(11-20) InGa2BAs4 surface (space group R3m), 3.9 Å thick film | r²SCAN | surface energy 0.36 J/m2
CaRuRhC2 (space group I-4m2), (100) surface, 14.8 Å film | HSE06 (remark: doubtful: it includes the strain energy of another functional's geometry) | surface energy 1.32 J/m2
(100) Co4Pd3 surface (space group Immm), 6.5 Å thick film | MEAM (force field) | surface energy 1.98 J/m2
WFe2Ni (space group I-4m2), (100) surface, 7.2 Å film | SevenNet-l3i5 (machine-learned potential) | surface energy 3.07 J/m2
(010) La5YAs6 surface (space group C2/m), 19.3 Å thick film | PET-OMAD-S (machine-learned potential) | surface energy 0.89 J/m2
(001) Ti2Pd5 surface (space group C2/c), 7.1 Å thick film | SevenNet-0 (machine-learned potential) (remark: doubtful) | surface energy 1.41 J/m2
Au3In4Sn2 (space group I-4m2), (100) surface, 9.3 Å film | HSE06 (remark: doubtful: it includes the strain energy of another functional's geometry) | surface energy 0.57 J/m2
(11-20) CaYSeS surface (space group R3m), 7.9 Å thick film | PBEsol | surface energy 1.05 J/m2
RuCo4Ni (space group Amm2), (010) surface, 5.0 Å film | r²SCAN (remark: doubtful) | surface energy 2.45 J/m2
Ti3In2Se6 (space group C2/m), (010) surface, 10.6 Å film | MACE-MPA-0 (machine-learned potential) | surface energy 0.44 J/m2
HfTiS4 (space group P21), (100) surface, 11.6 Å film | PBEsol | surface energy 0.57 J/m2
(11-20) IrAg2CuAl4 surface (space group P3m1), 10.5 Å thick film | r2SCAN-L (remark: doubtful: it includes the strain energy of another functional's geometry) | surface energy 1.21 J/m2
(010) Sc5ZrP6 surface (space group C2/m), 11.1 Å thick film | PBEsol | surface energy 1.69 J/m2
(11-20) Li2Nb2Se3S surface (space group P3m1), 6.9 Å thick film | r2SCAN+D3(BJ)-ATM | surface energy 1.49 J/m2
(11-20) Pd3Ge4 surface (space group R-3m), 9.8 Å thick film | MACE-MPA-0 (machine-learned potential) | surface energy 0.82 J/m2
(100) Au2SnBi surface (space group Pmmn), 4.4 Å thick film | r²SCAN | surface energy 0.54 J/m2